DFT results

monoclinic hafnium oxide (space group No. 14), Ru_{i}, q = +2, S = 1, ~C_i by PBEsol on HSE06 geometries (remark: the ground state is unsure) → net spin magnetization summed over all Hf sites 0.01 electrons, net spin magnetization summed over all O sites 0.50 electrons, net spin magnetization summed over all Ru sites 1.49 electrons